Simulation summary

Calculations on Y$_{4}$ScAlN$_{6}$ [C2/m] with r2SCAN+D3(BJ)+SOC (remark: doubtful: it includes the strain energy of another functional's geometry) yield an energy of mixing from Y2ScN3 and Y2AlN3 in the Immm structure of 17.32 meV/atom.